4H-SiC, pair made of a Ga substitutional on Si and a Sc substitutional on Si, 4H, charge state -1, S = 1/2, hexagonal and quasi-cubic Si sites, approximately Cs symmetry
functional: DD-PBE0 on HSE06 geometries
net spin on all the C atoms: 0.86 electrons
net spin on all the Ga atoms: 0.00 electrons
net spin on all the Sc atoms: 0.10 electrons
net spin on all the Si atoms: 0.03 electrons